At the LAK on r²SCAN geometries level, an O atom (bonded to 1 In and 2 Zn; 3.42 Å from the defect) at an O vacancy (charge +2; the missing O was bonded to 2 In and 2 Zn; nearest metals Zn at 2.3 Å, In at 2.5 Å, Zn at 3.1 Å, Ga at 3.3 Å and In at 3.3 Å) in low-density amorphous InGaZnO4 (5.24 g/cm³) (remark: such values missed their lab check; a learned potential made the glass) shows a NQCC C_Q for ¹⁷O of 5.00 MHz.
At the r²SCAN+rVV10 level, the band of the antisymmetric C-H stretch of CH2 bonded to C and Si (mixed with the antisymmetric C-H stretch of CH2 bonded to two C; one mode per cell) at the reacting site after the step O-H* + Si(nPr)Cl3 → O-Si(nPr)Cl2* + HCl on α-cristobalite SiO2(101) slab bearing 4.9 single silanols (≡Si-OH) per square nanometer of surface (cell area 1.6 nm²) (remark: not checked against measurements; the product may have lower forms) shows an infrared intensity I_⊥ (per cell, field perpendicular to the surface plane) of 0.5 km/mol.
At the rev-vdW-DF2 level, the reaction NH2NH* → NH2N* + H* on Ru(10-11) (remark: not checked against measurements) shows a ΔE_rxn (species adsorbed separately) of -0.09 eV.
According to r²SCAN+rVV10, an inhibitor layer of methoxytrimethylsilane (bound by SiMe3(OMe) + H* → SiC3H9* + CH4O) on amorphous HfO2 with 6.7 OH per 100 Å² of surface (1.19 nm² supercell) (remark: this method missed its lab check on layers' densities and losses; one patch of a glass that a learned potential made) has a saturated surface coverage, with filling stopped when sites run out or the energy gain per further molecule is more than 0.5 eV below that of the first of 2.5 molecules per nm².